[hybrid DFT (HSE06)] (V_O + F) complex near the SiO2/Si0.75Ge0.25(110) interface with Si0.75Ge0.25 coherently strained to Si, 0.3 Å into the a-SiO2 from interface 1 (remark: one site in one model; this method missed its lab check): isotropic 29Si hyperfine parameter at the most spin-polarized atom in charge state 0 = -156.9 MHz
[hybrid DFT (HSE06)] interstitial H near the interface of SiO2 on Si(110), 3.0 Å into the amorphous SiO2 from interface 2, bonded to 1 O at charge +1, bonded to 1 Si at charge -1 (remark: one site in one model; its rebonding leaves an atom further out short of a bond; the H stays a proton, with its electrons on the stack's own atoms; this method missed its lab check): isotropic 29Si hyperfine parameter at the most spin-polarized atom in charge state 0 = -279.8 MHz
[hybrid DFT (HSE06)] Si substituting for C close to the interface between SiO2 and 4H-SiC(11-20), 2.0 Å past interface 1 into 4H-SiC, position bonded to 4 silicon atoms (remark: one site in one model; this method missed its lab check): isotropic 29Si hyperfine parameter at the most spin-polarized atom in charge state +1 = -202.0 MHz
[hybrid DFT (HSE06)] interstitial H atom near the interface of a HfSiO4 layer on Si(001), 0.2 Å into the amorphous HfSiO4 from interface 2, the lower (001) face of Si against HfSiO4, bonded to 2 Si at charge +1, bonded to 1 Si at charge -1 (remark: one site in one model; this method missed its lab check): isotropic 29Si hyperfine parameter at the most spin-polarized atom in charge state 0 = -231.2 MHz